PdFe$_{2}$B$_{2}$ (P4/mbm) by SevenNet-l3i5 (machine-learned potential) -> heat of formation -0.18 eV atom⁻¹